Computed values

At the rev-vdW-DF2 level, CH₃CHOH* on N(CH₃)₂-precovered Mo(110), 4.5 N(CH₃)₂ nm⁻² (cell cross-section 1.12 nm^2) (remark: the layer rearranges into a higher form than its reference, and a lower one may exist) shows a closest C(ads)–Mo(surf) contact of 2.22 Å, a closest H(ads)–Mo(surf) contact of 2.12 Å, a closest O(ads)–Mo(surf) contact of 2.26 Å, a longest intra-adsorbate C-H bond length of 1.12 Å, a C–C bond distance in the adsorbate of 1.53 Å and an intra-adsorbate C–O bond length of 1.49 Å.